Simulation summary

We ran r2SCAN+rVV10 on monoclinic NH4VO2(SO4)·3H2O in P21 and found that its N 2p electron count per atom (filled states) is 4.2, its centre of gravity of the occupied N 2p states with respect to the top of the valence band is -6.27 eV, its H 1s electron count per atom (filled states) is 0.4, its centre of gravity of the occupied H 1s states with respect to the top of the valence band is -6.51 eV, its V 3d electron count per atom (filled states) is 2.9 and its centre of gravity of the occupied V 3d states with respect to the top of the valence band is -2.64 eV.

When La3Ni2B2N3 in I4/mmm is calculated with DFT (r2SCAN), the B 2p electron count per atom (filled states) is 2.2, the occupied B 2p band center relative to the Fermi level is -4.64 eV, the N 2p electron count per atom (filled states) is 3.9 and the occupied N 2p band center relative to the Fermi level is -3.48 eV.

When half-Heusler BiNiY is calculated with DFT (r2SCAN), the Y 4d electron count per atom (filled states) is 2.2, the centre of gravity of the occupied Y 4d states with respect to the top of the valence band is -2.51 eV, the Ni 3d electron count per atom (filled states) is 9.0, the centre of gravity of the occupied Ni 3d states with respect to the top of the valence band is -1.78 eV, the Bi 6s electron count per atom (filled states) is 1.6 and the centre of gravity of the occupied Bi 6s states with respect to the top of the valence band is -11.51 eV.

We ran r2SCAN+U on monoclinic NbCoLaCaO6 in Pc and found that its Nb 4d electron count per atom (filled states) is 2.5, its centre of gravity of the occupied Nb 4d states with respect to the top of the valence band is -4.21 eV, its O 2p electron count per atom (filled states) is 5.0 and its centre of gravity of the occupied O 2p states with respect to the top of the valence band is -2.74 eV.

When tetragonal SnGa3Pt4Ca2 in P-4m2 is calculated with DFT (r2SCAN), the Pt 5d electron count per atom (filled states) is 9.1, the occupied Pt 5d band center relative to the Fermi level is -3.66 eV, the Ga 4s electron count per atom (filled states) is 1.3, the occupied Ga 4s band center relative to the Fermi level is -6.84 eV, the Ga 4p electron count per atom (filled states) is 2.4 and the occupied Ga 4p band center relative to the Fermi level is -3.53 eV.

We ran DFT (r2SCAN) on monoclinic IrLa3Si3 in C2/m and found that its La 5d electron count per atom (filled states) is 2.2, its occupied La 5d band center relative to the Fermi level is -2.13 eV, its La 4f electron count per atom (filled states) is 0.2, its occupied La 4f band center relative to the Fermi level is -1.68 eV, its Ir 5d electron count per atom (filled states) is 8.0 and its occupied Ir 5d band center relative to the Fermi level is -2.95 eV.

We ran DFT (r2SCAN) on monoclinic Ga2RuSc8 in C2/m and found that its Sc 3d electron count per atom (filled states) is 1.8, its occupied Sc 3d band center relative to the Fermi level is -1.46 eV, its Ru 4d electron count per atom (filled states) is 7.5, its occupied Ru 4d band center relative to the Fermi level is -2.47 eV, its Ga 4s electron count per atom (filled states) is 1.3 and its occupied Ga 4s band center relative to the Fermi level is -6.64 eV.

When rhombohedral FeLa2Si in R3m is calculated with r2SCAN+rVV10, the La 5d electron count per atom (filled states) is 2.2, the occupied La 5d band center relative to the Fermi level is -1.61 eV, the La 4f electron count per atom (filled states) is 0.1, the occupied La 4f band center relative to the Fermi level is -1.38 eV, the Fe 3d electron count per atom (filled states) is 6.7 and the occupied Fe 3d band center relative to the Fermi level is -2.39 eV.

We ran DFT (r2SCAN) on orthorhombic In7Mg5Sr in Imm2 and found that its In 5s electron count per atom (filled states) is 1.4, its occupied In 5s band center relative to the Fermi level is -5.27 eV, its In 5p electron count per atom (filled states) is 2.5 and its occupied In 5p band center relative to the Fermi level is -2.83 eV.

When monoclinic AgEuRaS3 in C2/m is calculated with r2SCAN+rVV10, the Ag 4d electron count per atom (filled states) is 9.8, the occupied Ag 4d band center relative to the Fermi level is -3.39 eV, the Eu 5d electron count per atom (filled states) is 1.7, the Eu 4f electron count per atom (filled states) is 6.5, the occupied Eu 4f band center relative to the Fermi level is -0.70 eV and the S 3p electron count per atom (filled states) is 4.9.

When orthorhombic AgNa3S2 in Ibam is calculated with DFT (r2SCAN), the Ag 4d electron count per atom (filled states) is 9.8, the centre of gravity of the occupied Ag 4d states with respect to the top of the valence band is -2.93 eV, the S 3p electron count per atom (filled states) is 5.3 and the centre of gravity of the occupied S 3p states with respect to the top of the valence band is -1.13 eV.

We ran r2SCAN+rVV10 on orthorhombic Bi2Ba2Se5 in Ima2 and found that its Ba 5p electron count per atom (filled states) is 6.0, its centre of gravity of the occupied Ba 5p states with respect to the top of the valence band is -12.89 eV, its Bi 6s electron count per atom (filled states) is 1.9, its centre of gravity of the occupied Bi 6s states with respect to the top of the valence band is -10.52 eV, its Bi 6p electron count per atom (filled states) is 2.4 and its Se 4p electron count per atom (filled states) is 4.9.

We ran r2SCAN+U on orthorhombic Ni2La3RaO8 in Amm2 and found that its O 2p electron count per atom (filled states) is 5.0 and its centre of gravity of the occupied O 2p states with respect to the top of the valence band is -2.40 eV.

We ran DFT (r2SCAN) on monoclinic In3Pd2Ba2 in C2/m and found that its In 5p electron count per atom (filled states) is 2.4 and its occupied In 5p band center relative to the Fermi level is -2.34 eV.

When orthorhombic SnAgAu2 in Pmmn is calculated with DFT (r2SCAN), the Sn 5p electron count per atom (filled states) is 2.9 and the occupied Sn 5p band center relative to the Fermi level is -3.95 eV.

We ran DFT (r2SCAN) on tetragonal AlCu4Y2Si3 in P-4m2 and found that its Si 3p electron count per atom (filled states) is 3.3 and its occupied Si 3p band center relative to the Fermi level is -3.42 eV.

We ran DFT (r2SCAN) on B2 RhHf and found that its Hf 5d electron count per atom (filled states) is 2.9, its occupied Hf 5d band center relative to the Fermi level is -3.32 eV, its Rh 4d electron count per atom (filled states) is 8.3 and its occupied Rh 4d band center relative to the Fermi level is -3.44 eV.

We ran DFT (r2SCAN) on tetragonal Zn12La in I4/mmm and found that its La 5d electron count per atom (filled states) is 3.5, its occupied La 5d band center relative to the Fermi level is -2.20 eV, its La 4f electron count per atom (filled states) is 0.2, its occupied La 4f band center relative to the Fermi level is -1.86 eV, its Zn 3d electron count per atom (filled states) is 10 and its occupied Zn 3d band center relative to the Fermi level is -7.74 eV.

When orthorhombic BiY2TeO8 in Cmmm is calculated with DFT (r2SCAN), the Te 5s electron count per atom (filled states) is 0.7, the occupied Te 5s band center relative to the Fermi level is -10.15 eV, the Te 5p electron count per atom (filled states) is 1.2, the occupied Te 5p band center relative to the Fermi level is -6.12 eV, the O 2p electron count per atom (filled states) is 5.0 and the occupied O 2p band center relative to the Fermi level is -3.00 eV.

When Rb2Tl2Br5 in Ima2 is calculated with r2SCAN+rVV10, the Rb 4p electron count per atom (filled states) is 6.0, the occupied Rb 4p band center relative to the Fermi level is -10.90 eV, the Tl 6s electron count per atom (filled states) is 1.7, the occupied Tl 6s band center relative to the Fermi level is -4.76 eV, the Tl 6p electron count per atom (filled states) is 1.0 and the Br 4p electron count per atom (filled states) is 5.5.

When tetragonal NiFe8 in I4/mmm is calculated with DFT (r2SCAN), the Fe 3d electron count per atom (filled states) is 6.8, the occupied Fe 3d band center relative to the Fermi level is -2.49 eV, the Ni 3d electron count per atom (filled states) is 8.7 and the occupied Ni 3d band center relative to the Fermi level is -3.03 eV.

When Ca6Au5Ge in Cmmm is calculated with DFT (r2SCAN), the Au 5d electron count per atom (filled states) is 9.9, the occupied Au 5d band center relative to the Fermi level is -4.63 eV, the Ge 4s electron count per atom (filled states) is 1.7, the occupied Ge 4s band center relative to the Fermi level is -7.87 eV, the Ge 4p electron count per atom (filled states) is 4.1 and the occupied Ge 4p band center relative to the Fermi level is -1.42 eV.

We ran DFT (r2SCAN) on orthorhombic IrRu2LaB2 in Cmmm and found that its Ru 4d electron count per atom (filled states) is 7.2, its occupied Ru 4d band center relative to the Fermi level is -2.40 eV, its B 2p electron count per atom (filled states) is 2.4 and its occupied B 2p band center relative to the Fermi level is -3.99 eV.

When BaCa2O3 in P-3m1 is calculated with DFT (r2SCAN), the Ba 5p electron count per atom (filled states) is 5.9, the centre of gravity of the occupied Ba 5p states with respect to the top of the valence band is -10.88 eV, the O 2p electron count per atom (filled states) is 5.4 and the centre of gravity of the occupied O 2p states with respect to the top of the valence band is -0.93 eV.

When monoclinic C6H5BrN2 in P21/c is calculated with r2SCAN+rVV10, the Br 4p electron count per atom (filled states) is 5.7 and the centre of gravity of the occupied Br 4p states with respect to the top of the valence band is -0.33 eV.

We ran DFT (r2SCAN) on cubic NpCaRb2O6 in Fm-3m and found that its O 2p electron count per atom (filled states) is 4.7 and its occupied O 2p band center relative to the Fermi level is -1.88 eV.

We ran DFT (r2SCAN) on tetragonal In6Ir4La in I-42m and found that its La 5d electron count per atom (filled states) is 2.1, its occupied La 5d band center relative to the Fermi level is -2.33 eV, its La 4f electron count per atom (filled states) is 0.2, its occupied La 4f band center relative to the Fermi level is -1.30 eV, its Ir 5d electron count per atom (filled states) is 8.1 and its occupied Ir 5d band center relative to the Fermi level is -2.17 eV.

We ran r2SCAN+rVV10 on tetragonal In2MgCuTe4 in I-42m and found that its Cu 3d electron count per atom (filled states) is 9.8, its occupied Cu 3d band center relative to the Fermi level is -3.16 eV, its In 5s electron count per atom (filled states) is 1.3, its occupied In 5s band center relative to the Fermi level is -6.37 eV, its In 5p electron count per atom (filled states) is 1.6 and its Te 5s electron count per atom (filled states) is 1.8.

We ran r2SCAN+U on PuAm2O6 in P-3m1 and found that its Am 5f electron count per atom (filled states) is 5.9, its occupied Am 5f band center relative to the Fermi level is -1.40 eV, its O 2p electron count per atom (filled states) is 4.7 and its occupied O 2p band center relative to the Fermi level is -3.39 eV.

When LaYGa2O6 in Pmc21 is calculated with DFT (r2SCAN), the Ga 4s electron count per atom (filled states) is 0.5, the centre of gravity of the occupied Ga 4s states with respect to the top of the valence band is -5.70 eV, the Ga 4p electron count per atom (filled states) is 0.7, the centre of gravity of the occupied Ga 4p states with respect to the top of the valence band is -3.43 eV, the O 2p electron count per atom (filled states) is 4.9 and the centre of gravity of the occupied O 2p states with respect to the top of the valence band is -1.84 eV.

When Cs3Cm(PO4)2 in P-3m1 is calculated with DFT (r2SCAN), the Cs 5p electron count per atom (filled states) is 5.9, the centre of gravity of the occupied Cs 5p states with respect to the top of the valence band is -7.21 eV, the number of electrons in occupied 6d states per curium atom is 1.2, the centroid of the occupied Cm 6d PDOS (VBM set to zero) is -4.15 eV, the number of electrons in occupied 5f states per curium atom is 7.1 and the centroid of the occupied Cm 5f PDOS (VBM set to zero) is -0.74 eV.

We ran DFT (r2SCAN) on orthorhombic SnIn14Sb in Amm2 and found that its In 5s electron count per atom (filled states) is 1.3, its occupied In 5s band center relative to the Fermi level is -4.68 eV, its In 5p electron count per atom (filled states) is 1.7, its occupied In 5p band center relative to the Fermi level is -3.49 eV, its Sn 5s electron count per atom (filled states) is 1.5 and its occupied Sn 5s band center relative to the Fermi level is -6.67 eV.